{"formula": "gaseous Ir(CO)2(NO)", "case": "name: dicarbonyl(nitrosyl)iridium", "xc": "ωB97X-D3(BJ)", "Hirshfeld partial charge on iridium [e]": 0.01, "net charge on each carbonyl ligand from Hirshfeld population analysis [e]": 0.02, "Hirshfeld charge on the nitrosyl ligand [e]": -0.04}
{"formula": "the gas-phase reaction Rh(CO)4 → Rh(CO)3 + CO", "xc": "ωB97M-V//PBE0-D3(BJ)", "remark": "not checked against measurements", "ΔH_diss(298 K) of the bond [kJ mol⁻¹]": 80.3, "free energy change ΔG for the reaction at 298 K, 1 bar [kJ mol⁻¹]": 32, "free energy change ΔG for the reaction at 500 K, 1 bar [kJ mol⁻¹]": -2, "free energy change ΔG for the reaction at 700 K, 1 bar [kJ mol⁻¹]": -35}
{"formula": "FE PbTiO3 (tetragonal, P4mm, (001) orientation) contacted on both sides by TiN(001) electrodes shorted together", "case": "16 cation planes thick, ending in TiO2 below and PbO above, rock-salt TiN strained to fit the film, abrupt single-domain model", "xc": "r2SCAN+rVV10", "remark": "not checked against measurements; the electrode is strained by up to 8.1%; sensitive to the k-mesh; carriers spilled into the film in r2SCAN+rVV10, so barriers and fields reflect a pinned band edge, not the interface; such voltages were far off in lab checks, mostly with the wrong sign", "built-in potential V_bi (n-type Schottky barrier at the top electrode minus that at the bottom, at D = 0) [V]": 0.02}
{"formula": "aqueous-phase [Co(CH3O3S)(H2O)5]+", "case": "octahedral, quartet, ligand bound by 1 sulfuryl O; ligand, in any protonation state: methanesulfonate", "xc": "ωB97M-V/SMD//B3LYP-D4 with no outer waters", "highest occupied orbital eigenvalue ε_H [eV]": -10.362, "LUMO energy level (E_LUMO, potentially a diffuse state) [eV]": 0.461, "solvation energy from a continuum solvent model [kJ mol⁻¹]": -368.3, "magnitude of the dipole moment with the center of mass as origin [D]": 15.41}